DFT results

V<sub>3</sub>O<sub>5</sub> (Cmc2<sub>1</sub>, no. 36) by r2SCAN+U -> maximum spin polarization of the current over all directions 0.0 %, max. AM spin splitting 0.00 eV, mean altermagnetic band splitting 0.000 eV, energy of the lowest non-altermagnetic order relative to the lowest altermagnetic order -28.2 meV per magnetic atom
Cs<sub>2</sub>GeP<sub>2</sub> (Ibam, no. 72) by r2SCAN -> formation energy per atom -0.5 eV per atom
LaB2C2 (P4/mbm) by r2SCAN -> mass density 5.27 g/cc, cohesive energy per atom 6.83 eV per atom, DOS at the Fermi level 0.178 per eV per atom
alpha-GaLiO<sub>2</sub> by HSE06 -> calculated smallest direct gap 6.12 eV [experimental value: GaLiO2 (Pna21): band gap = 5.2 eV]
TiSi<sub>2</sub>O<sub>6</sub> (C2, no. 5) by r2SCANh -> calculated energy band gap 5.8 eV
VLi<sub>2</sub>NaO<sub>4</sub> (I-42m, no. 121) by r2SCAN -> mass density 2.80 g/cc, energy relative to the most stable decomposition products 12 meV per atom, cohesive energy per atom 5.01 eV per atom
PdK<sub>2</sub>H<sub>2</sub> (Immm, no. 71) by PBE -> formation energy per atom 0.0 eV per atom
Mo<sub>2</sub>V<sub>2</sub>O<sub>11</sub> (C2/m, no. 12) by r2SCAN+rVV10 -> formation energy per atom -2.3 eV per atom
tetragonal Ga2 Ge1 Hg1 P4 (I-4) by r2SCAN -> cell volume per atom 21 Å^3/atom
Co2Ni3Zn5 (Cmmm) by r2SCAN -> magnetization M 0.0 μB per atom
MgBaSiO<sub>4</sub> (P6<sub>3</sub>, no. 173) by HSE06 -> calculated energy band gap 5.9 eV
NpIr2 (Fd-3m) by r2SCAN -> magnetization M 1.2 μB per atom
GaZnSc<sub>2</sub> (Amm2, no. 38) by r2SCAN -> largest atom-resolved magnetic moment 0.24 μ_B, μ_0M_s 0.13 T, magnitude of the spin polarisation P at the Fermi energy 14 %, energy of the lowest non-ferromagnetic order relative to the ferromagnetic state 12 meV per magnetic atom
wurtzite GaN (P63mc) by PBE -> bulk modulus B<sub>0</sub> 173 GPa [experimental value: bulk modulus = 210 GPa (hexagonal, Voigt average of measured single-crystal stiffnesses)]
Ta4FeP (P4/nbm) by r2SCAN -> mass density 14.41 g/cc, cohesive energy per atom 7.17 eV per atom, DOS at the Fermi level 0.462 per eV per atom [experimental value: Ta4FeP (Nb4CoSi type, P4/mcc): density = 14.45 g/cm³ (X-ray density, X-ray diffraction)]
SrBaPI (P2<sub>1</sub>/m, no. 11) by DD-RSH-CAM with spin-orbit coupling -> calculated lowest direct band-to-band transition energy minus band gap in DD-RSH-CAM 0.02 eV
MoSBr (F-43m) by HSE06 -> calculated energy band gap 1.8 eV
Ir3Se5Br (Cm) by HSE06 -> calculated smallest direct gap 1.34 eV
GaPO<sub>4</sub> (Cmcm, no. 63) by PBE -> magnetization M 0.0 μB per atom
ZnNiY (P6<sub>3</sub>/mmc, no. 194) by r2SCAN -> formation energy per atom -0.4 eV per atom
Co<sub>4</sub>Mn<sub>2</sub>TiSi (P4/mmm, no. 123) by r2SCAN -> magnetization M 1.3 μB per atom
Ta<sub>5</sub>B<sub>4</sub>C<sub>2</sub> (Immm, no. 71) by PBE -> formation energy per atom -0.7 eV per atom
Cs3Mo2Cl9 (R3m) by r2SCAN+rVV10 -> formation energy per atom -1.8 eV per atom
Ga<sub>3</sub>Au<sub>4</sub>MnCs (P1, no. 1) by r2SCAN -> cell volume per atom 22 Å^3/atom